First-principles data

PBE predicts that AuCuPd₂Sn₂ (space group P-3m1) (remark: doubtful: it includes the strain energy of another functional's geometry) has a formation energy of -0.24 eV per atom. r²SCAN gives NbPtRuTi (space group P4mm) a formation energy of -0.66 eV per atom. PBE predicts that A-type O₃Y₂ (space group P-3m1) (remark: doubtful: it includes the strain energy of another functional's geometry) has a formation energy of -3.53 eV per atom. In experiments on O3Y2 (Ia-3), the formation enthalpy is -1905.3 kJ/mol (298 K). optB88-vdW predicts that AgBiS₂ (space group R-3m) has a formation energy of -0.39 eV per atom. Measurements on AgBiS2 (phase not stated) find a formation enthalpy of -118.6 kJ/mol (298 K, EMF). WC gives N₄VW₃ (space group P-6m2) (remark: doubtful: it includes the strain energy of another functional's geometry) a formation energy of -0.81 eV per atom. PBEsol predicts that CIr₂S (space group P6₃/mmc) has a formation energy of 0.70 eV per atom. PBEsol gives BeSO4 (space group I-4) a formation energy of -1.95 eV per atom. When it is measured, the formation enthalpy is -288.05 kcal/mol (α, 298 K). PET-OMat-S (machine-learned potential) gives Cu₂GeLi (space group Fm-3m) a formation energy of -0.19 eV per atom.